With DFT-PBEsol, we obtain for PdPt3S4 [Fmmm] a transverse acoustic velocity v_T in polycrystalline form of 1.806 km s⁻¹ and a Θ_D (elastic) of 230.8 K.
Calculations on YGaSc3InN6 [Cm] with PET-OMAD-S (machine-learned potential) yield a transverse acoustic velocity v_T in polycrystalline form of 4.046 km s⁻¹ and a Θ_D (elastic) of 590.5 K.
With PET-OMat-S (machine-learned potential), we obtain for Fe2Co6PdPtNi6 [I-42m] a transverse acoustic velocity v_T in polycrystalline form of 2.901 km s⁻¹ and a Θ_D (elastic) of 426.4 K.
Calculations on TaNb2W3C5 [Cm] with PET-MAD-S 1.6 (machine-learned potential) yield a transverse acoustic velocity v_T in polycrystalline form of 3.257 km s⁻¹ and a Θ_D (elastic) of 480.6 K.
With MACE-MPA-0 (machine-learned potential), we obtain for Li4Mg4As3P [P-43m] a transverse acoustic velocity v_T in polycrystalline form of 3.592 km s⁻¹ and a Θ_D (elastic) of 440.6 K.
With EAM (force field), we obtain for Co3Au [Pm-3m] a transverse acoustic velocity v_T in polycrystalline form of 2.079 km s⁻¹ and a Θ_D (elastic) of 299.4 K.
Calculations on HgInGaTe4 [I-4] with WC yield a transverse acoustic velocity v_T in polycrystalline form of 1.593 km s⁻¹ and a Θ_D (elastic) of 164.9 K.
With MACE-MPA-0+D3(BJ) (machine-learned potential), we obtain for Ca2Al7GaO14 [P1] a transverse acoustic velocity v_T in polycrystalline form of 3.777 km s⁻¹ and a Θ_D (elastic) of 540.2 K.
Calculations on BaSrAl4Ga4 [C2/m] with MACE-MPA-0 (machine-learned potential) yield a transverse acoustic velocity v_T in polycrystalline form of 2.528 km s⁻¹ and a Θ_D (elastic) of 297.9 K.
With PET-MAD-S 1.6 (machine-learned potential), we obtain for Mg6SbAs3 [Cm] a transverse acoustic velocity v_T in polycrystalline form of 2.533 km s⁻¹ and a Θ_D (elastic) of 297.6 K.
Calculations on Sn3Ge4Si2C [Cm] with GFN1-xTB (tight binding) yield a transverse acoustic velocity v_T in polycrystalline form of 2.217 km s⁻¹ and a Θ_D (elastic) of 264.2 K.
With PET-OMat-S (machine-learned potential), we obtain for Hf2TaC3 [Immm] a transverse acoustic velocity v_T in polycrystalline form of 3.750 km s⁻¹ and a Θ_D (elastic) of 538.4 K.
Calculations on Ti4NiPt3Si4 [P-43m] with DFT-PBE yield a transverse acoustic velocity v_T in polycrystalline form of 3.039 km s⁻¹ and a Θ_D (elastic) of 397.6 K.
With MACE-MPA-0 (machine-learned potential), we obtain for In2AlGaO6 [Pm] a transverse acoustic velocity v_T in polycrystalline form of 3.514 km s⁻¹ and a Θ_D (elastic) of 516.6 K.
With DFT-PBEsol, we obtain for Al3InP4 [P-43m] a transverse acoustic velocity v_T in polycrystalline form of 3.672 km s⁻¹ and a Θ_D (elastic) of 437.7 K.
Calculations on HfSnSiGeO8 [Cmm2] with DFT-PBEsol yield a transverse acoustic velocity v_T in polycrystalline form of 4.161 km s⁻¹, a Θ_D (elastic) of 631.6 K and a harmonic mean of the directional hole effective masses of 1.587 m_e.